Calculated properties

formula; space group; method; calculated E_gap [eV]
TlAgMnSnI6; R3, #146; WC; 1.28